| compound | space group | functional | cell volume per atom [Å³/atom] |
|---|---|---|---|
| orthorhombic ZnAg4 | Immm | DFT-PBEsol | 16 |